Formula  Case  Method  Remark  Transition-state energy (relative to the separated reactants) [eV]  Activation barrier (from the adsorbed state) [eV]  Shift of the transition-state energy by the inhibitor (inhibited less uninhibited surface, each at its best site) [eV]
bare W(110) surface  reaction Mo(NMe2)4 → Mo(NMe2)3* + NMe2* (Mo(NMe2)4 = tetrakis(dimethylamido)molybdenum) at a full inhibitor layer of (dimethylamino)trimethylsilane (bound by SiMe3(NMe2) → SiC5H14N* + ½ H2; 2.0 per nm²), supercell area of 1.48 nm²  rev-vdW-DF2//r²SCAN+rVV10  not checked against measurements; the inhibitors move aside, over an unknown barrier  1.95  2.47  6.18